Simulation summary

Calculations on Co2 Fe1 Ni1 [I-4m2] ((001) plane strained biaxially by -0.8%) with DFT-PBEsol yield a mean atomic volume of 10.5 Å3/atom.
With N12-SX, we obtain for As2 S1 Se2 [R-3m] (P = 4 GPa) a calculated electronic band gap of 0.56 eV. In experiments on As2 S1 Se2 (amorphous) at ambient pressure, the optical gap is 1.62 eV (298 K, photon energy where absorption coefficient is about 8 cm-1, optical transmission).
With r²SCAN+D3(BJ), we obtain for C14H4Br10 [P-1] (P = 3 GPa) an effective mass of electrons of 0.64 mₑ.
Calculations on dicobalt phosphide [I4/mmm] with DFT-HSE06 yield a calculated electronic band gap of 0.00 eV.
With PET-OMat-S (machine-learned potential), we obtain for Ge1 Pb4 S2 Se3 [R3m] a lowest ω_opt(Γ) (< 0 if imaginary) of -55.48 cm-1.
Calculations on Hg6 Mg2 Sr1 [Immm] with DFT-HSE06 yield a mean atomic volume of 25.3 Å3/atom.
With PET-OMat-S (machine-learned potential), we obtain for Ag5 W1 Zn4 [P4/mmm] a lowest ω_opt(Γ) (< 0 if imaginary) of 28.66 cm-1.
Calculations on Ag1 Al1 O8 Se2 [C2/m] (P = 2 GPa) with DFT-HSE06 yield a lattice parameter a of 8.067 Å, a lattice constant b of 5.296 Å, a lattice constant c of 7.213 Å, a D_calc of 4.540 g/cm3, a mean nearest-neighbour (NN) spacing of 1.718 Å and a min. Ag–1NN distance of 2.468 Å.
Calculations on As1 Te2 [C2/m] with rev-vdW-DF2 yield a mean atomic volume of 30.6 Å3/atom.
With MS-B86bl, we obtain for calcium metaniobate [C2/m] an effective mass of electrons of 1.23 mₑ.
Calculations on Cu2 Ge1 S3 Te1 Zn1 [P1] (P1-type order, 42% pairs of dissimilar atoms) with DFT-r2SCAN (remark: doubtful: the gap is so narrow that the bands may be inverted) yield an effective mass of electrons of 0.16 mₑ.
With DFT-HSE06, we obtain for C2 Hf2 N1 W1 [Imm2] an electronic DOS in a window of about ±0.2 eV centered on the Fermi energy of 0.238 states/eV per atom.